{"formula": "tetragonal Ti-Ta-Nb-Ru compound TiTa3Nb2Ru6", "sg": "P4mm", "xc": "BEEF-vdW", "electronic density of states near the Fermi level (within about 0.4 eV) [states/eV per atom]": 0.889}